DFT results

| Formula | Symmetry | lab value | Method | ΔH_f [eV/atom] |
|---|---|---|---|---|
| SrBi₂O₄ | C2/m | - | r2SCAN | -1.9 |
| delta-yttrium dihydride | - | formation enthalpy -54 kcal/mol, or -0.781 eV/atom (298.15 K) | r2SCAN | -0.8 |
| Ga₂GeSe | I-42d | - | optB86b-vdW | -0.3 |
| HfZr₃ | P6₃/mmc | - | r2SCAN | 0.0 |